{"compound": "orthorhombic TaRuP", "space_group": "No. 62", "system": "r²SCAN meta-GGA geometry, axes labelled c, a, b from longest to shortest", "method": "LAK", "average Fermi velocity [×10⁵ m/s]": 3.57}